Calculated properties

Task: estimate the LAK on r2SCAN geometries result for a Ga atom (bonded to 4 O; 2.75 Å from the defect) at interstitial H (charge -1; as H on metal; nearest metals Zn at 1.8 Å, In at 1.9 Å, Zn at 2.7 Å, Ga at 2.7 Å and In at 2.8 Å) in low-density non-crystalline InGaZnO4 (mass density 5.24 g/cm³) (remark: such values missed their lab check; a learned potential made the glass; usually not the lowest form at this charge; includes a lasting rearrangement of the glass).
Answer: ⁷¹Ga quadrupole coupling constant (C_Q) 19.1 MHz